Calculated properties

clean α-Al₂O₃(0001) surface, surface Al atom (bonded to H and 3 O; 0.6 Å above the adsorbate-free surface's top heavy atom) beside reacted trisilylamine (split into H8NSi3 (on Al and O) and H (on Al)), surface concentration Γ = 0.73 nm⁻²
functional: r2SCAN+rVV10
remark: other products may be lower
bond length d(Al-H): 1.58 Å
shortest Al–O bond length: 1.75 Å
d_max(Al–O): 1.90 Å

amorphous HfO2 with 6.7 OH per nm², 3-hexyne adsorbed, 1.19 nm² cell
functional: transition-state theory on rev-vdW-DF2//r2SCAN+rVV10
remark: not checked against measurements; one patch of a glass that a learned potential made
Arrhenius activation energy of molecular desorption at 250 °C: 0.67 eV
lg(k_des/s⁻¹), molecular desorption, T = 150 °C: 9.0
lg(k_des/s⁻¹), molecular desorption, T = 250 °C: 10.6
lg(k_des/s⁻¹), molecular desorption, T = 350 °C: 11.6
lg(k_des/s⁻¹), molecular desorption, T = 450 °C: 12.3

an O vacancy in amorphous InGaZnO4 of low density (4.75 g/cm³), 168-atom sample no. 8, Fermi level at the conduction band minimum, against ½O2
functional: DFT-HSE06
remark: a learned potential made the glass; not checked against measurements; corrected for the glass's own relaxation
defect formation energy at the lowest-energy site, q = +2: 2.68 eV

decomposition of surface-bound Ta(C₂H₄)(CH₃)₃Cl to surface-bound Ta(CH₃)₃Cl and C₂H₄ on aluminum-terminated Al₃Ta(110)
functional: r2SCAN+rVV10//rev-vdW-DF2
remark: this method puts whole depositions too far uphill
energy change of the surface reaction, each species adsorbed on its own: -0.39 eV